DFT results

We ran rev-vdW-DF2 on the band of the C-C stretch of CH bonded to two C and Ru (one mode per cell) at the reacting site after the step O-H* + RuCp2 → O-Ru(C5H5)* + CpH on hydroxylated α-Al2O3(0001), with 15.3 bridging OH per nm² (1.4 nm² cell) (remark: such values missed their lab check in r2SCAN+rVV10; the product may have lower forms) and found that its harmonic frequency is 1087 cm^-1. We ran r2SCAN + T-matrix and Boltzmann transport on the point defect Ir_{In} in ZnInGaO4 (R3m, No. 160) (ordered model, neutral, 1e20 defects/cm³, averaged over directions) (remark: this method missed its lab check; the real, disordered material conducts heat much less well; probably a little high, from the phonon mesh) and found that its relative reduction in κph (300 K) is 5.1 % and its additional thermal resistivity at 300 K is 2.3 m K/kW. We ran harmonic transition-state theory on rev-vdW-DF2 on the surface step TaBr_ads → Ta_ads + Br_ads on Al3Ta(110) (Al-terminated) with 9.3 C per nm² preadsorbed (1.4 nm² cell) (remark: this method missed its lab check on clean surfaces' barriers; the surface itself rearranges; an adsorbed state may be short-lived; the layer has a lower arrangement that the search missed; the search may have missed a lower arrangement of the layer; may include a further rebuilding of the surface) and found that its log10 k_fwd (s⁻¹) at 200 °C is -2.9, its log10 k_fwd (s⁻¹) at 300 °C is -0.2 and its log10 k_fwd (s⁻¹) at 400 °C is 1.6. We ran HSE06 hybrid DFT on the point defect Cu_{Y} in cubic Y2O3 (charge +1, spin 1/2, on the Y site with 6 O at a mean 2.28 Å, about C1 symmetry, nucleus: Cu with 4 O at 1.86 to 1.91 Å, part of the defect, 3.23 Å from the atom with the most spin) (remark: not checked against measurements) and found that its ⁶³Cu quadrupole coupling constant CQ is 102 MHz and its nuclear quadrupole coupling asymmetry η is 0.34. We ran r2SCAN meta-GGA on a Zn atom (bonded to 4 O; 3.84 Å from the defect) at an O vacancy holding one H (charge +1; as H on metal; the missing O was bonded to 3 In and 1 Zn; nearest metals In at 2.1 Å, In at 2.2 Å, In at 2.6 Å, Zn at 3.3 Å and In at 3.4 Å) in amorphous In-Zn oxide (In:Zn = 5:1) (remark: not checked against measurements; a learned potential made the glass; without the cell's charged background, about 0.2 eV higher per unit of positive charge; with the core hole its sign may differ) and found that its initial-state Zn 1s binding energy relative to the average for zinc in the defect-free film is 0.15 eV and its change in the atom's initial-state Zn 1s binding energy on introducing the defect is 0.06 eV. When an O atom (bonded to C; 5.4 Å above the adsorbate-free surface's top heavy atom) of intact adsorbed W(CO)6 on bare monoclinic-phase HfO2 (-111) substrate (coverage 0.76 per nm²) is calculated with r2SCAN on r2SCAN+rVV10 geometries, the net Bader charge of the oxygen atom in the ground state is -1.14 e, the atoms-in-molecules (AIM) charge on O with the core vacancy present and its charge counted is -0.68 e and the Bader electron gain ΔN of the adsorbate in response to core ionization (overestimates the transferred charge) is 0.16. We ran RPBE on rescaled rev-vdW-DF2 geometries on Ag-doped Mo(111) (one substitutional dopant, site 5.2 Å below the surface) (remark: the same calculation in rev-vdW-DF2 missed its lab check on pure metals) and found that its substitution energy of Ag for Mo relative to bulk Ag and bulk Mo is 2.27 eV. We ran PBEsol on HSE06 geometries on the Ca_{Ga}-Sc_{Ga} complex in wurtzite GaN (charge 0, spin 1/2, about C1 symmetry, nucleus: Ga with 4 N at 1.93 to 1.95 Å, 3.36 Å from the atom with the most spin) (remark: the isotropic part lacks core polarization) and found that its A_iso(⁶⁹Ga) is -14.6 MHz and its dipolar hyperfine coupling T(⁶⁹Ga) (A∥ = A_iso + 2T) is 0.54 MHz. When the As_{Ga}-Ga_{As} complex in ZB GaAs (charge +1, spin 1/2, about Cs symmetry, nucleus: Ga with 1 Ga at 2.39 Å and 3 As at 2.45 to 2.47 Å, 2.39 Å from the atom with the most spin) is calculated with DD-PBE0 on HSE06 geometries (remark: probably depends on the cell's size; sensitive to the k-mesh), the spin density integrated over the atom's Voronoi cell is 0.002 electrons. We ran r2SCAN meta-GGA on an O atom (bonded to 2 In and 1 Ga; 3.18 Å from the defect) at an O vacancy holding two H (charge 0; as two H on metals; the missing O was bonded to 2 In and 1 Ga; nearest metals Ga at 1.7 Å, In at 2.2 Å, In at 2.2 Å, In at 3.6 Å and Ga at 3.7 Å) in amorphous oxide of In and Ga in the atomic ratio 1:1 (remark: such values missed their lab check; a learned potential made the glass) and found that its ¹⁷O NMR quadrupolar coupling parameter C_Q is 3.77 MHz and its asymmetry parameter of the nuclear quadrupole interaction is 0.66. We ran r2SCAN meta-GGA on an O atom (bonded to 2 In and 2 Zn; 2.60 Å from the defect) at an O vacancy with two H 4.1 and 4.2 Å away (charge 0; as two H on metals; the missing O was bonded to 4 In; the metals nearest to the vacant site are In at 2.3 Å, In at 2.6 Å, In at 2.6 Å, In at 2.8 Å and Zn at 3.0 Å) in amorphous oxide of In and Zn in the atomic ratio 1:2 (remark: not checked against measurements; a learned potential made the glass; with the core hole its sign may differ) and found that its initial-state O 1s binding energy relative to the average for oxygen in the defect-free film is 0.43 eV and its change in the atom's initial-state O 1s binding energy on introducing the defect is -0.33 eV. We ran r2SCAN with HSE06 band edges on the point defect Rh_{Y} in rhombohedral YOF (R-3m, No. 166) (remark: the carriers may be the host's own; a charge may not be stable) and found that its highest stable charge state is 3 e and its lowest value of q among the stable charge states is -4 e.